formula, symmetry, method, result
CsRbIrF6, #149, DFT (r2SCAN), mean Bader charge (Cs) 0.95 e; mean Bader charge (Rb) 0.92 e; mean Bader charge (Ir) 2.16 e; mean Bader charge (F) -0.67 e
Na3Cd3OsO8, #166, DFT (r2SCAN), mean Bader charge (Na) 0.88 e; mean Bader charge (Cd) 1.28 e; mean Bader charge (Os) 2.68 e; mean Bader charge (O) -1.15 e
AgMn(PO4)2, #2, r²SCAN+U, mean Bader charge (Ag) 1.04 e; mean Bader charge (Mn) 2.15 e; mean Bader charge (P) 3.88 e; mean Bader charge (O) -1.37 e
Na2Co(H2P2O7)2·4H2O, #11, r²SCAN+U+rVV10, mean Bader charge (Na) 0.90 e; mean Bader charge (Co) 1.50 e; mean Bader charge (H) 0.64 e; mean Bader charge (P) 3.87 e; mean Bader charge (O) -1.47 e
KTl2VS4, Pmn21, r²SCAN+rVV10, mean Bader charge (K) 0.83 e; mean Bader charge (Tl) 0.61 e; mean Bader charge (V) 1.62 e; mean Bader charge (S) -0.92 e
Ni5Pt7, C2/m, DFT (r2SCAN), mean Bader charge (Ni) 0.42 e; mean Bader charge (Pt) -0.30 e
Hf2TiRu, #123, DFT (r2SCAN), mean Bader charge (Hf) 0.81 e; mean Bader charge (Ti) 0.21 e; mean Bader charge (Ru) -1.83 e
Mg2Pt2Al, Immm, DFT (r2SCAN), mean Bader charge (Mg) 1.61 e; mean Bader charge (Pt) -2.54 e; mean Bader charge (Al) 1.85 e
C7H7N5, #14, r²SCAN+rVV10, mean Bader charge (C) 0.54 e; mean Bader charge (H) 0.25 e; mean Bader charge (N) -1.11 e
TlAg2MnBr6, R3, r²SCAN+U+rVV10, mean Bader charge (Tl) 0.71 e; mean Bader charge (Ag) 0.60 e; mean Bader charge (Mn) 1.36 e; mean Bader charge (Br) -0.55 e
Ag2PdF5, #15, DFT (r2SCAN), mean Bader charge (Ag) 0.82 e; mean Bader charge (Pd) 1.57 e; mean Bader charge (F) -0.64 e
Ba3ScZn4, #123, DFT (r2SCAN), mean Bader charge (Ba) 1.00 e; mean Bader charge (Sc) 1.40 e; mean Bader charge (Zn) -1.10 e
Nb6W5Al, #71, DFT (r2SCAN), mean Bader charge (Nb) 0.64 e; mean Bader charge (W) -0.80 e; mean Bader charge (Al) 0.16 e
RbTlSnTe2, #12, r²SCAN+rVV10, mean Bader charge (Rb) 0.78 e; mean Bader charge (Tl) 0.38 e; mean Bader charge (Sn) 0.47 e; mean Bader charge (Te) -0.82 e
V2Fe3Zn, P4/mmm, DFT (r2SCAN), mean Bader charge (V) 0.86 e; mean Bader charge (Fe) -0.52 e; mean Bader charge (Zn) -0.18 e
C10H7FN2O2, #4, r²SCAN+rVV10, mean Bader charge (C) 0.44 e; mean Bader charge (H) 0.21 e; mean Bader charge (O) -1.25 e; mean Bader charge (N) -1.33 e; mean Bader charge (F) -0.70 e
magnesium tetraphosphide (MgP4), #92, DFT (r2SCAN), mean Bader charge (Mg) 1.65 e; mean Bader charge (P) -0.41 e
Ba2PdSe, #63, r²SCAN+rVV10, mean Bader charge (Ba) 1.30 e; mean Bader charge (Pd) -1.18 e; mean Bader charge (Se) -1.43 e
CaCo2Ga3, #63, DFT (r2SCAN), mean Bader charge (Ca) 1.37 e; mean Bader charge (Co) -0.35 e; mean Bader charge (Ga) -0.23 e
In2P2O7, #14, DFT (r2SCAN), mean Bader charge (In) 1.53 e; mean Bader charge (P) 3.88 e; mean Bader charge (O) -1.55 e
ordered Zr0.25Ti0.75Fe, #123, DFT (r2SCAN), mean Bader charge (Zr) 1.21 e; mean Bader charge (Ti) 1.18 e; mean Bader charge (Fe) -1.19 e
CaIrPd, Imma, DFT (r2SCAN), mean Bader charge (Ca) 1.38 e; mean Bader charge (Ir) -0.82 e; mean Bader charge (Pd) -0.56 e
NbRhPtCu, #119, DFT (r2SCAN), mean Bader charge (Nb) 1.54 e; mean Bader charge (Rh) -0.55 e; mean Bader charge (Pt) -1.01 e; mean Bader charge (Cu) 0.02 e
Cs3USe4, P2/c, r²SCAN+rVV10, mean Bader charge (Cs) 0.78 e; mean Bader charge (U) 2.02 e; mean Bader charge (Se) -1.09 e
C3H6O2, Pnma, r²SCAN+rVV10, mean Bader charge (C) 0.49 e; mean Bader charge (H) 0.16 e; mean Bader charge (O) -1.21 e
Hf2TiFe, Imm2, DFT (r2SCAN), mean Bader charge (Hf) 0.58 e; mean Bader charge (Ti) 0.65 e; mean Bader charge (Fe) -1.82 e
ZrRuIr2, #123, DFT (r2SCAN), mean Bader charge (Zr) 1.79 e; mean Bader charge (Ru) -0.20 e; mean Bader charge (Ir) -0.80 e
AgAuSe2, #12, DFT (r2SCAN), mean Bader charge (Ag) 0.35 e; mean Bader charge (Au) 0.17 e; mean Bader charge (Se) -0.26 e
Zr8C5, #166, DFT (r2SCAN), mean Bader charge (Zr) 1.39 e; mean Bader charge (C) -2.23 e
La3Ru2Ga7, Cmmm, DFT (r2SCAN), mean Bader charge (La) 1.30 e; mean Bader charge (Ru) -1.02 e; mean Bader charge (Ga) -0.27 e
Ca2ScPd9, P4/mmm, DFT (r2SCAN), mean Bader charge (Ca) 1.33 e; mean Bader charge (Sc) 1.67 e; mean Bader charge (Pd) -0.48 e
Ca2Rh5GaGe2, #127, DFT (r2SCAN), mean Bader charge (Ca) 1.35 e; mean Bader charge (Rh) -0.67 e; mean Bader charge (Ga) 0.37 e; mean Bader charge (Ge) 0.15 e